At the r²SCAN level, BaAg2 (I41/amd) shows a real part of the dielectric constant at a wavelength of 633 nm of -9.9 and an ε″(633 nm) of 15.
At the r²SCAN level, hexagonal La2Pt7Al12 (P-6) shows a real part of the dielectric constant at a wavelength of 633 nm of 0.18 and an ε″(633 nm) of 17.
At the r²SCAN level, cubic perovskite CaPdH3 shows a real part of the dielectric constant at a wavelength of 633 nm of -2.5 and an ε″(633 nm) of 1.4.
According to r²SCAN, tetragonal Hf2TaRh (P4/mmm) has a real part of the dielectric constant at a wavelength of 633 nm of -6.2 and an ε″(633 nm) of 17.
At the r²SCAN level, tetragonal Ca2Cu6P5 (I4/mmm) shows a real part of the dielectric constant at a wavelength of 633 nm of 10 and an ε″(633 nm) of 10.
At the r²SCAN level, rhombohedral Li8InO6 (R-3) shows a real part of the dielectric constant at a wavelength of 633 nm of 1.5 and an ε″(633 nm) of 0.37.
According to r²SCAN, orthorhombic Sr2ZnGa3 (Fmmm) has a real part of the dielectric constant at a wavelength of 633 nm of -8.7 and an ε″(633 nm) of 9.3.
At the r²SCAN level, SrRhPdSn2 (P4/nmm) shows a real part of the dielectric constant at a wavelength of 633 nm of -7.2 and an ε″(633 nm) of 9.8.
According to r²SCAN, orthorhombic Y6Si5 (Ibam) has a real part of the dielectric constant at a wavelength of 633 nm of 4.8 and an ε″(633 nm) of 18.
According to r²SCAN, Y4Ni3Pd (Pmm2) has a real part of the dielectric constant at a wavelength of 633 nm of -2.7 and an ε″(633 nm) of 18.
At the r²SCAN level, Hf5MoN6 (C2/m) shows a real part of the dielectric constant at a wavelength of 633 nm of -17 and an ε″(633 nm) of 27.
According to r²SCAN, tetragonal Fe5Rh (P4/mmm) has a real part of the dielectric constant at a wavelength of 633 nm of 1.8 and an ε″(633 nm) of 23.
At the r²SCAN level, orthorhombic V5GaC2 (Immm) shows a real part of the dielectric constant at a wavelength of 633 nm of 1.2 and an ε″(633 nm) of 24.
According to r2SCAN+rVV10, monoclinic FrPdPo (C2/m) has a real part of the dielectric constant at a wavelength of 633 nm of 4.7 and an ε″(633 nm) of 1.9.
At the r²SCAN level, orthorhombic Y2ZrAl (Imm2) shows a real part of the dielectric constant at a wavelength of 633 nm of 1.7 and an ε″(633 nm) of 21.
At the r²SCAN level, rhombohedral Sc4CuAgGa2 (R-3m) shows a real part of the dielectric constant at a wavelength of 633 nm of 2.3 and an ε″(633 nm) of 15.
At the r²SCAN level, triclinic Zr2NiAl (P-1) shows a real part of the dielectric constant at a wavelength of 633 nm of -3.6 and an ε″(633 nm) of 20.
According to r²SCAN, orthorhombic Ca2PdCu2 (Immm) has a real part of the dielectric constant at a wavelength of 633 nm of -6.1 and an ε″(633 nm) of 8.5.
At the r²SCAN level, CaZnSi2 (Cmcm) shows a real part of the dielectric constant at a wavelength of 633 nm of 1.9 and an ε″(633 nm) of 18.
At the r²SCAN level, orthorhombic TiNbMo (Fmm2) shows a real part of the dielectric constant at a wavelength of 633 nm of -4.7 and an ε″(633 nm) of 23.
According to r²SCAN, hexagonal Tc3Pd (P6_3/mmc) has a real part of the dielectric constant at a wavelength of 633 nm of 8.9 and an ε″(633 nm) of 55.
At the r²SCAN level, LaScMgZn (P4mm) shows a real part of the dielectric constant at a wavelength of 633 nm of -8.8 and an ε″(633 nm) of 21.
At the r²SCAN level, tetragonal TiNi6Zn (P4/mmm) shows a real part of the dielectric constant at a wavelength of 633 nm of -7.1 and an ε″(633 nm) of 38.
At the r²SCAN level, tetragonal Tb9Sb5O5 (P4/n) shows a real part of the dielectric constant at a wavelength of 633 nm of 11 and an ε″(633 nm) of 4.6.
At the r²SCAN level, orthorhombic YIr5Si2 (Immm) shows a real part of the dielectric constant at a wavelength of 633 nm of -0.39 and an ε″(633 nm) of 21.
At the r²SCAN level, Ti2Mn3Co (R-3m) shows a real part of the dielectric constant at a wavelength of 633 nm of -2.0 and an ε″(633 nm) of 25.
At the r²SCAN level, Hf2Mo2C3 (C2/m) shows a real part of the dielectric constant at a wavelength of 633 nm of 9.3 and an ε″(633 nm) of 18.
According to r²SCAN, tetragonal LaNiSb2 (P4/nmm) has a real part of the dielectric constant at a wavelength of 633 nm of 1.9 and an ε″(633 nm) of 11.
At the r²SCAN level, tetragonal HoRh2Si2 (I4/mmm) shows a real part of the dielectric constant at a wavelength of 633 nm of -2.6 and an ε″(633 nm) of 18.
At the r²SCAN level, tetragonal IrZnBi (I4/mmm) shows a real part of the dielectric constant at a wavelength of 633 nm of -4.7 and an ε″(633 nm) of 28.
According to r²SCAN, tetragonal Y2RhAu3Al4 (P-4m2) has a real part of the dielectric constant at a wavelength of 633 nm of -5.1 and an ε″(633 nm) of 12.
At the r²SCAN level, orthorhombic Mg2Pd3Zn2 (Cmmm) shows a real part of the dielectric constant at a wavelength of 633 nm of -12 and an ε″(633 nm) of 11.